Within LDA, MoP₂ [C2/m, no. 12] is found to have an average DOS within approximately ±0.2 eV of the Fermi level of 0.247 states/eV per atom.
Pb3Ge2Sn [Imm2] was studied in r²SCAN, where its average DOS within approximately ±0.2 eV of the Fermi level equals 0.198 states/eV per atom.
Within r²SCAN+SOC, MoNb₂Ta [Immm, no. 71] is found to have an average DOS within approximately ±0.2 eV of the Fermi level of 0.906 states/eV per atom and a mean Fermi speed of 4.689 10⁵ m/s.
Within r²SCAN+SOC, B19 PdTi [Pmma, no. 51] (under +3.38% shear between [001] and [100]) is found to have an average DOS within approximately ±0.2 eV of the Fermi level of 1.033 states/eV per atom, a mean Fermi speed of 3.226 10⁵ m/s, a strain energy per atom of 1.815 meV atom⁻¹ and a shearing stress of 1.207 GPa.
B₂V [R3̄m, no. 166] was studied in HSE, where its average DOS within approximately ±0.2 eV of the Fermi level equals 0.129 states/eV per atom.
CNTiV [P2/m, no. 10] was studied in HISS, where its average DOS within approximately ±0.2 eV of the Fermi level equals 0.305 states/eV per atom.
Within r²SCAN+rVV10, Bi₂LaMgNi₂ [P3̄m1, no. 164] is found to have an average DOS within approximately ±0.2 eV of the Fermi level of 0.573 states/eV per atom.
Within GGA-PBEsol, V3Cr [P4/mmm] is found to have an average DOS within approximately ±0.2 eV of the Fermi level of 1.410 states/eV per atom and a mean Fermi speed of 3.787 10⁵ m/s.
Within HSE, HfIrRh₂ [P4/mmm, no. 123] is found to have an average DOS within approximately ±0.2 eV of the Fermi level of 0.518 states/eV per atom and a mean Fermi speed of 6.350 10⁵ m/s.
B2 LiPd was studied in LDA, where its average DOS within approximately ±0.2 eV of the Fermi level equals 0.349 states/eV per atom and its mean Fermi speed equals 7.780 10⁵ m/s.
Within SG4, Al₄Ba₂Si₃Sn [P4̄m2, no. 115] is found to have an average DOS within approximately ±0.2 eV of the Fermi level of 0.373 states/eV per atom.
Within r²SCAN+D3(BJ), Al₆TiZr [P6̄m2, no. 187] is found to have an average DOS within approximately ±0.2 eV of the Fermi level of 0.550 states/eV per atom.
AuNiTi₂ [P4mm, no. 99] (+1.2% equibiaxial strain in (100)) was studied in GGA-PBEsol, where its average DOS within approximately ±0.2 eV of the Fermi level equals 0.759 states/eV per atom, its mean Fermi speed equals 2.891 10⁵ m/s, its strain energy per atom equals 2.335 meV atom⁻¹ and its average in-plane stress (tensile positive) equals 2.097 GPa.
Within HSE, NTaTi₃ [Pm3̄m, no. 221] is found to have an average DOS within approximately ±0.2 eV of the Fermi level of 0.353 states/eV per atom.
Within GGA-PBEsol, Hf₂OTi₂ [P4/mmm, no. 123] (+1% uniaxial deformation along [110]) is found to have an average DOS within approximately ±0.2 eV of the Fermi level of 0.841 states/eV per atom, a strain energy per atom of 0.932 meV atom⁻¹ and a uniaxial stress (tension positive) of 2.224 GPa.
Cu₂MgSc [P4/mmm, no. 123] was studied in r²SCAN, where its average DOS within approximately ±0.2 eV of the Fermi level equals 0.517 states/eV per atom, its mean Fermi speed equals 6.097 10⁵ m/s, its direction-averaged ωp equals 6.091 eV, its in-plane Drude plasma frequency equals 5.910 eV, its unscreened plasma frequency along c equals 6.436 eV and its direction-averaged ρλ equals 9.158 10⁻¹⁶ Ω m².